First-principles data

Within r2SCAN+rVV10 with dielectric-dependent hybrid r2SCAN band edges, tetragonal AlGaAs2(100) [zincblende (110)] on top of tetragonal Ga2AsP(112) [zincblende (110)], fit 4 (remark: not checked against measurements) is found to have a valence offset (film less substrate) of -0.08 eV and a conduction offset (film less substrate) of -0.07 eV.
Within r2SCAN+rVV10 with HSE06 band edges, orthorhombic Rh2O3(100) on top of wurtzite-derived Zn2PN3(100) is found to have a valence offset (film less substrate) of 0.74 eV and a conduction offset (film less substrate) of -0.91 eV.
cubic InAs(100) on top of cubic CdS(100), fit 2 was studied in HSE06, where its valence offset (film less substrate) equals 1.15 eV.
Within r2SCAN+rVV10, P63mc ZnO(10-10) on 4H SiC(11-20) (remark: this method missed its lab check) is found to have a valence offset (film less substrate) of -1.39 eV and a conduction offset (film less substrate) of -2.78 eV.
Pmn21 Cu2ZnSiS4(010) on Fm-3m ZrO2(111) was studied in r2SCAN+rVV10 with HSE06 band edges, where its valence offset (film less substrate) equals 2.37 eV and its conduction offset (film less substrate) equals 0.07 eV.
chalcopyrite MgGeP2(110) on top of tetragonal CuAlSe2(110), fit 3 was studied in r2SCAN+rVV10 (remark: this method missed its lab check), where its valence offset (film less substrate) equals -0.51 eV and its conduction offset (film less substrate) equals -0.35 eV.
cubic AlP(110) on top of monoclinic Ta2O5(100) was studied in r2SCAN+rVV10 with HSE06 band edges, where its valence offset (film less substrate) equals 2.30 eV and its conduction offset (film less substrate) equals -0.12 eV.
Within r2SCAN+rVV10 with HSE06 band edges, trigonal CaCd2Sb2(0001) on top of fluorite-type RaF2(111) is found to have a valence offset (film less substrate) of 6.03 eV and a conduction offset (film less substrate) of -1.19 eV.
cubic CuI(110) on top of tetragonal CuInS2(101) was studied in r2SCAN+rVV10 (remark: this method missed its lab check), where its valence offset (film less substrate) equals 0.48 eV and its conduction offset (film less substrate) equals 1.66 eV. In experiments on the interface of CuI with CuInS2, the valence band offset is 0.1 eV (in size, core-level XPS).
rock-salt NiO(100) on top of tetragonal AcOBr(001) was studied in r2SCAN+rVV10 with HSE06 band edges, where its valence offset (film less substrate) equals 1.99 eV and its conduction offset (film less substrate) equals 1.44 eV.
cubic BaTe(100) on top of cubic CaO(100) was studied in r2SCAN+rVV10 with HSE06 band edges, where its valence offset (film less substrate) equals 1.65 eV and its conduction offset (film less substrate) equals -1.62 eV.
rhombohedral SrCN2(01-12) on top of cubic ScF3(110) was studied in r2SCAN+rVV10 with HSE06 band edges, where its valence offset (film less substrate) equals 4.14 eV and its conduction offset (film less substrate) equals -0.25 eV.
Within r2SCAN+rVV10 with HSE06 band edges, rhombohedral PrAlO3(11-20) on top of monoclinic SrBi2O4(100) (remark: 4f levels left out) is found to have a valence offset (film less substrate) of -1.55 eV and a conduction offset (film less substrate) of 0.36 eV.
tetragonal BaTe3(001) on top of orthorhombic PbZrO3(001) was studied in r2SCAN+rVV10 with HSE06 band edges, where its valence offset (film less substrate) equals 0.49 eV and its conduction offset (film less substrate) equals -1.66 eV.
Within r2SCAN+rVV10 with HSE06 band edges, cubic BeS(110) on top of monoclinic Nb2O5(100) is found to have a valence offset (film less substrate) of 2.44 eV and a conduction offset (film less substrate) of 2.41 eV.
β-TeO3(11-20) on top of rhombohedral RbSmS2(10-14) was studied in r2SCAN+rVV10 with HSE06 band edges (remark: 4f levels left out), where its valence offset (film less substrate) equals -2.52 eV and its conduction offset (film less substrate) equals -2.46 eV.
tetragonal InGaP2(100) [zincblende (110)] on top of tetragonal AlInP2(112) [zincblende (110)], fit 4 was studied in r2SCAN+rVV10 with dielectric-dependent hybrid r2SCAN band edges (remark: not checked against measurements), where its valence offset (film less substrate) equals 0.33 eV and its conduction offset (film less substrate) equals -0.15 eV.
Pmc21 AlGaN2(100) [wurtzite (11-20)] on Cmcm Ta3N5(110) was studied in r2SCAN+rVV10 with HSE06 band edges, where its valence offset (film less substrate) equals -0.21 eV and its conduction offset (film less substrate) equals 1.95 eV.
Within r2SCAN+rVV10 with HSE06 band edges, F-43m ScPtSb(110) on F-43m ScNiSb(110) is found to have a valence offset (film less substrate) of 0.41 eV and a conduction offset (film less substrate) of 0.83 eV.
Within r2SCAN+rVV10 with HSE06 band edges, cubic PbSe(100) on top of trigonal BaMg2As2(10-11) is found to have a valence offset (film less substrate) of 0.28 eV.
Within HSE06, P-4m2 InGaAs2(100) [zincblende (110)] on F-43m CuI(110) (remark: not checked against measurements) is found to have a valence offset (film less substrate) of 0.20 eV and a conduction offset (film less substrate) of -1.75 eV.
Within r2SCAN+rVV10 with HSE06 band edges, Fd-3m Gd2Ti2O7(110) on F-43m CdSe(110) (remark: 4f levels left out) is found to have a valence offset (film less substrate) of -2.54 eV and a conduction offset (film less substrate) of 0.56 eV.
tetragonal CdGeAs2(100) on top of cubic InP(100), fit 2 was studied in r2SCAN+rVV10 with dielectric-dependent hybrid r2SCAN band edges (remark: not checked against measurements), where its valence offset (film less substrate) equals 0.52 eV and its conduction offset (film less substrate) equals -0.56 eV.
R-3m GeSb2Te4(0001) on Pnnm CaBr2(100) was studied in r2SCAN+rVV10 with HSE06 band edges, where its valence offset (film less substrate) equals 3.91 eV.
Within r2SCAN+rVV10 with HSE06 band edges, γ-Bi2MoO6(120) on top of orthorhombic InPO4(010) is found to have a valence offset (film less substrate) of 1.98 eV and a conduction offset (film less substrate) of 0.50 eV.
Within r2SCAN+rVV10 with dielectric-dependent hybrid r2SCAN band edges, I-42d ZnSiAs2(100) on P-4m2 AlInP2(001) [zincblende (100)], fit 4 (remark: not checked against measurements) is found to have a valence offset (film less substrate) of 0.61 eV and a conduction offset (film less substrate) of 0.01 eV.
Within HSE06, F-43m GaP(110) on I-42d ZnSnP2(110) (remark: not checked against measurements) is found to have a valence offset (film less substrate) of -0.20 eV and a conduction offset (film less substrate) of 0.30 eV.
PbFCl-type LaSF(001) on top of cubic ZnFe2O4(100) was studied in r2SCAN+rVV10 with HSE06 band edges, where its valence offset (film less substrate) equals -0.09 eV and its conduction offset (film less substrate) equals -0.62 eV.
scheelite-type CaZnF4(112) on top of cubic BeS(110) was studied in r2SCAN+rVV10 with HSE06 band edges, where its valence offset (film less substrate) equals -3.60 eV and its conduction offset (film less substrate) equals 0.15 eV.
cubic Mg2Sn(110) on top of monoclinic HfSe3(001) was studied in r2SCAN+rVV10 with HSE06 band edges, where its valence offset (film less substrate) equals 0.60 eV and its conduction offset (film less substrate) equals -0.19 eV.
Within r2SCAN+rVV10 with HSE06 band edges, tetragonal Cu2CdSiTe4(001) on top of zinc-blende ZnTe(100) is found to have a valence offset (film less substrate) of -0.33 eV and a conduction offset (film less substrate) of -1.23 eV.
Within r2SCAN+rVV10 with HSE06 band edges, tetragonal AlInAs2(100) [zincblende (110)] on top of cubic ZrO2(110) is found to have a valence offset (film less substrate) of 3.56 eV and a conduction offset (film less substrate) of -0.04 eV.